formula, symmetry, theory, frequency of the most intense Raman mode [1/cm], integrated intensity of the strongest Raman line as a percentage of the total, scattering efficiency of the strongest Raman line [×10⁻⁹ per cm per sr], total Raman scattering efficiency S [×10⁻⁹ per cm per sr], isotropic average of the electronic dielectric tensor
AgMg2AlS4, I-42m, DFT (r2SCAN), 253, 25, 97, 380, 4.44
Sr4Zn3F14, P-62m, DFT (r2SCAN), 191, 19, 7.6, 39, 2.33
CaBa2C6O6N6, "R-3, #148", DFT (r2SCAN), 175, 31, 110, 360, 3.20
Bi6Ca4O13, "Amm2, #38", DFT (r2SCAN), 583, 14, 440, 3100, 4.98